Simulation summary

[r2SCAN meta-GGA] Pd5B (P2_1/c), (010) surface plane: adsorption energy of the undissociated CO2 molecule with the r²SCAN meta-GGA = -0.21 eV
[r2SCAN meta-GGA] Rh3In5GaTe (Fmm2), (100) surface plane: adsorption energy of the undissociated CO2 molecule with the r²SCAN meta-GGA = -0.16 eV